First-principles data

Ba3SSe2 (#164) / MACE-MPA-0 (machine-learned potential) (remark: without LO-TO splitting) / highest-frequency Γ mode without LO–TO splitting 210 cm⁻¹